First-principles data

Q: What does GFN1-xTB (tight binding) give for body-centered cubic niobium (at 2 gigapascals)?
A: The shear modulus (Hill average) is 40.21 GPa, the Young's modulus (Hill average) is 108.0 GPa, the elastic constant C11 is 157.4 GPa, the elastic constant C12 is 92.61 GPa, the elastic constant C44 is 46.47 GPa and the Poisson's ratio (Hill average) is 0.342.
When Nb (Im-3m) at ambient pressure is measured, the Young's modulus is 103.4 GPa (298 K). When Nb (bcc, Im-3m) at ambient pressure is measured, the shear modulus is 39 GPa, the C11 is 246.2 GPa (298 K), the C12 is 139 GPa (single crystal), the C44 is 28.7 GPa (298 K) and the Poisson's ratio is 0.39.

Q: What does PET-MAD-S 1.6 (machine-learned potential) give for In2GaN3 [I-4m2]?
A: The shear modulus (Hill average) is 69.16 GPa, the Young's modulus (Hill average) is 180.2 GPa, the elastic constant C11 is 267.9 GPa, the elastic constant C12 is 59.08 GPa, the elastic constant C13 is 126.4 GPa and the elastic constant C33 is 210.2 GPa.

Task: estimate the PBE result for HgCdSSe [Pmm2] (remark: doubtful).
Answer: shear modulus (Hill average) 14.25 GPa, Young's modulus (Hill average) 38.85 GPa, Poisson's ratio (Hill average) 0.364, longitudinal speed of sound in a polycrystal 3.275 km/s, transverse speed of sound in a polycrystal 1.516 km/s and elastic Debye temperature 166.6 K

Q: What does MACE-MPA-0 (machine-learned potential) give for Ba$_{2}$NbTaO$_{6}$ [P4/mmm]?
A: The shear modulus (Hill average) is 74.58 GPa, the Young's modulus (Hill average) is 193.7 GPa, the elastic constant C11 is 297.3 GPa, the elastic constant C12 is 92.29 GPa, the elastic constant C13 is 93.12 GPa and the elastic constant C33 is 293.2 GPa.

Task: estimate the SevenNet-0 (machine-learned potential) result for Zn2SnGeO6 [R3].
Answer: shear modulus (Hill average) 29.54 GPa, Young's modulus (Hill average) 83.01 GPa, elastic constant C11 273.5 GPa, elastic constant C12 140.4 GPa, elastic constant C13 83.12 GPa and elastic constant C33 191.3 GPa

Task: estimate the PET-OMAD-S (machine-learned potential) result for Na$_{6}$ZnGe$_{2}$ [C2/m].
Answer: shear modulus (Hill average) 8.97 GPa, Young's modulus (Hill average) 23.28 GPa, Poisson's ratio (Hill average) 0.297, longitudinal speed of sound in a polycrystal 3.459 km/s, transverse speed of sound in a polycrystal 1.859 km/s and elastic Debye temperature 212.0 K

Q: What does MACE-MPA-0 (machine-learned potential) give for Na2Mn2AsP [P4mm] (remark: not the ground state)?
A: The shear modulus (Hill average) is 27.06 GPa, the Young's modulus (Hill average) is 63.91 GPa, the elastic constant C11 is 83.09 GPa, the elastic constant C12 is 22.65 GPa, the elastic constant C13 is 18.70 GPa and the elastic constant C33 is 37.33 GPa.

Q: What does r²SCAN give for cristobalite-type boron phosphate?
A: The shear modulus (Hill average) is 65.83 GPa, the Young's modulus (Hill average) is 147.2 GPa, the elastic constant C11 is 159.1 GPa, the elastic constant C12 is -38.87 GPa and the elastic constant C13 is 50.73 GPa.

Q: What does PET-OMat-S+D3(BJ) (machine-learned potential) give for HfSSe [P$\bar{3}$m1]?
A: The shear modulus (Hill average) is 28.60 GPa, the Young's modulus (Hill average) is 69.68 GPa, the elastic constant C11 is 126.1 GPa, the elastic constant C12 is 26.58 GPa, the elastic constant C13 is 12.49 GPa and the elastic constant C33 is 52.53 GPa.

Task: estimate the PET-OMat-S (machine-learned potential) result for Ga$_{7}$PSb$_{6}$ [R3m].
Answer: shear modulus (Hill average) 29.08 GPa, Young's modulus (Hill average) 72.18 GPa, elastic constant C11 89.60 GPa, elastic constant C12 27.52 GPa, elastic constant C13 21.41 GPa and elastic constant C33 98.59 GPa

Task: estimate the MACE-MPA-0 (machine-learned potential) result for LiMgPdSn [F-43m].
Answer: shear modulus (Hill average) 33.03 GPa, Young's modulus (Hill average) 85.87 GPa, elastic constant C11 90.95 GPa, elastic constant C12 61.85 GPa, elastic constant C44 56.63 GPa and Poisson's ratio (Hill average) 0.300

Q: What does PET-MAD-S 1.6 (machine-learned potential) give for W$_{3}$Re [P2/m]?
A: The shear modulus (Hill average) is 109.9 GPa, the Young's modulus (Hill average) is 286.6 GPa, the Poisson's ratio (Hill average) is 0.304, the longitudinal speed of sound in a polycrystal is 4.458 km/s, the transverse speed of sound in a polycrystal is 2.366 km/s and the elastic Debye temperature is 315.1 K.
Experiment gives W0.75Re0.25 (alloy, A2 (bcc), Im-3m) a Debye temperature of 351 K (calorimetric, low-temperature limit).

Q: What does PET-MAD-S 1.6 (machine-learned potential) give for YInN$_{2}$ [P4/mmm]?
A: The shear modulus (Hill average) is 107.2 GPa, the Young's modulus (Hill average) is 263.2 GPa, the elastic constant C11 is 321.6 GPa, the elastic constant C12 is 73.10 GPa, the elastic constant C13 is 91.17 GPa and the elastic constant C33 is 297.8 GPa.

Q: What does PET-OMat-S (machine-learned potential) give for Al$_{3}$PAs$_{2}$ [Cmc2$_{1}$]?
A: The shear modulus (Hill average) is 42.25 GPa, the Young's modulus (Hill average) is 105.9 GPa, the Poisson's ratio (Hill average) is 0.253, the Vickers hardness (empirical estimate) is 6.379 GPa, the longitudinal speed of sound in a polycrystal is 6.310 km/s and the transverse speed of sound in a polycrystal is 3.629 km/s.

Task: estimate the PET-OMat-S (machine-learned potential) result for silicon carbide [P$\bar{6}$m2].
Answer: shear modulus (Hill average) 188.2 GPa, Young's modulus (Hill average) 419.3 GPa, elastic constant C11 518.8 GPa, elastic constant C12 146.6 GPa, elastic constant C13 -138.3 GPa and elastic constant C33 853.4 GPa
Experimentally, SiC (phase not stated) has a shear modulus of 168 GPa (298 K) and a Young's modulus of 440 GPa (298 K).

Q: What does PET-MAD-S 1.6 (machine-learned potential) give for WRu$_{11}$ [R32]?
A: The shear modulus (Hill average) is 139.8 GPa, the Young's modulus (Hill average) is 356.0 GPa, the elastic constant C11 is 447.3 GPa, the elastic constant C12 is 177.3 GPa, the elastic constant C13 is 142.5 GPa and the elastic constant C33 is 537.0 GPa.

Task: estimate the PBE result for Ti$_{2}$Ni$_{2}$AlP [R3m].
Answer: shear modulus (Hill average) 78.22 GPa, Young's modulus (Hill average) 198.5 GPa, elastic constant C11 248.9 GPa, elastic constant C12 95.89 GPa and elastic constant C13 83.50 GPa

Task: estimate the PET-OMat-S (machine-learned potential) result for Ge5Si7 [Cm].
Answer: shear modulus (Hill average) 53.42 GPa, Young's modulus (Hill average) 128.9 GPa, Poisson's ratio (Hill average) 0.206, Vickers hardness (empirical estimate) 8.066 GPa, longitudinal speed of sound in a polycrystal 6.355 km/s and transverse speed of sound in a polycrystal 3.866 km/s

Q: What does MACE-MPA-0 (machine-learned potential) give for Ti$_{4}$Co$_{7}$Si$_{6}$ [Im$\bar{3}$m]?
A: The shear modulus (Hill average) is 115.0 GPa, the Young's modulus (Hill average) is 284.4 GPa, the elastic constant C11 is 311.7 GPa, the elastic constant C12 is 114.0 GPa, the elastic constant C44 is 127.3 GPa and the Poisson's ratio (Hill average) is 0.236.

Task: estimate the SevenNet-l3i5 (machine-learned potential) result for Sr2ZrHfO6 [Pmm2].
Answer: shear modulus (Hill average) 65.49 GPa, Young's modulus (Hill average) 170.7 GPa, Poisson's ratio (Hill average) 0.303, longitudinal speed of sound in a polycrystal 6.128 km/s, transverse speed of sound in a polycrystal 3.257 km/s and elastic Debye temperature 443.9 K

Q: What does rigid-ion Morse (force field) give for cubic BaTiO3 [Pm-3m]?
A: The shear modulus (Hill average) is 87.76 GPa, the Young's modulus (Hill average) is 223.2 GPa, the elastic constant C11 is 227.5 GPa, the elastic constant C12 is 130.5 GPa, the elastic constant C44 is 130.5 GPa and the Poisson's ratio (Hill average) is 0.272.
In experiments on it, the Young's modulus is 120 GPa (cubic, ceramic, above Tc), the C11 is 214 GPa (cubic), the C12 is 140 GPa (cubic) and the C44 is 108 GPa (cubic, single crystal, paraelectric phase). In experiments on BaTiO3 (tetragonal, P4mm), the shear modulus is 67 GPa (293 K, polycrystal average from single-crystal data) and the Poisson's ratio is 0.332 (293 K, polycrystal average from single-crystal data).

Q: What does MACE-MPA-0 (machine-learned potential) give for Zn$_{3}$SeTe$_{2}$ [I$\bar{4}$m2]?
A: The shear modulus (Hill average) is 21.44 GPa, the Young's modulus (Hill average) is 55.97 GPa, the elastic constant C11 is 82.21 GPa, the elastic constant C12 is 22.66 GPa, the elastic constant C13 is 39.26 GPa and the elastic constant C33 is 64.74 GPa.

Task: estimate the SevenNet-l3i5 (machine-learned potential) result for BaSrNb$_{2}$O$_{6}$ [P4/mmm].
Answer: shear modulus (Hill average) 72.63 GPa, Young's modulus (Hill average) 190.5 GPa, Poisson's ratio (Hill average) 0.311, longitudinal speed of sound in a polycrystal 6.644 km/s, transverse speed of sound in a polycrystal 3.479 km/s and elastic Debye temperature 480.5 K

Task: estimate the EAM (force field) result for PtAgCu$_{2}$ [R$\bar{3}$m].
Answer: shear modulus (Hill average) 43.31 GPa, Young's modulus (Hill average) 116.5 GPa, elastic constant C11 210.2 GPa, elastic constant C12 105.2 GPa, elastic constant C13 72.74 GPa and elastic constant C33 207.7 GPa

Task: estimate the rVV10 result for tungsten ditelluride [R3m].
Answer: shear modulus (Hill average) 26.08 GPa, Young's modulus (Hill average) 64.42 GPa, elastic constant C11 120.7 GPa, elastic constant C12 26.71 GPa and elastic constant C13 16.54 GPa
In the lab, WTe2 (Pmn21) shows a Young's modulus of 149.1 GPa (monolayer).

Q: What does MACE-MPA-0 (machine-learned potential) give for Pb2LaNbO6 [C2/m]?
A: The shear modulus (Hill average) is 38.06 GPa, the Young's modulus (Hill average) is 101.0 GPa, the Poisson's ratio (Hill average) is 0.327, the longitudinal speed of sound in a polycrystal is 4.369 km/s, the transverse speed of sound in a polycrystal is 2.217 km/s and the elastic Debye temperature is 294.1 K.

Q: What does MACE-MPA-0 (machine-learned potential) give for LiPb2O6I [Fm-3m]?
A: The shear modulus (Hill average) is 22.38 GPa, the Young's modulus (Hill average) is 61.75 GPa, the elastic constant C11 is 113.2 GPa, the elastic constant C12 is 71.48 GPa, the elastic constant C44 is 23.45 GPa and the Poisson's ratio (Hill average) is 0.380.

Task: estimate the PBEsol result for ZrNbF$_{6}$ [Fm$\bar{3}$m].
Answer: shear modulus (Hill average) 28.05 GPa, Young's modulus (Hill average) 77.08 GPa, highest zone-centre vibration of the computed cell 515.8 cm⁻¹ and Poisson's ratio (Hill average) 0.374

Task: estimate the PBE result for SnGeO$_{4}$ [Cmmm].
Answer: shear modulus (Hill average) 98.65 GPa, Young's modulus (Hill average) 251.9 GPa, Poisson's ratio (Hill average) 0.277, longitudinal speed of sound in a polycrystal 7.104 km/s and transverse speed of sound in a polycrystal 3.946 km/s

Task: estimate the PBEsol result for ScTaO4 [P-1].
Answer: shear modulus (Hill average) 96.67 GPa, Young's modulus (Hill average) 247.6 GPa, Poisson's ratio (Hill average) 0.280, longitudinal speed of sound in a polycrystal 6.535 km/s and transverse speed of sound in a polycrystal 3.611 km/s

Task: estimate the PET-OMAD-S (machine-learned potential) result for CsAg$_{4}$Se$_{3}$ [P4/mmm].
Answer: shear modulus (Hill average) 9.89 GPa, Young's modulus (Hill average) 27.06 GPa, elastic constant C11 46.76 GPa, elastic constant C12 27.61 GPa, elastic constant C13 29.62 GPa and elastic constant C33 40.16 GPa

Task: estimate the MACE-MPA-0 (machine-learned potential) result for Zn$_{5}$S$_{2}$SeTe$_{2}$ [C222].
Answer: shear modulus (Hill average) 22.19 GPa, Young's modulus (Hill average) 58.29 GPa, highest zone-centre vibration of the computed cell 269.2 cm⁻¹ and energy relative to the Imm2 order -0.527 meV/atom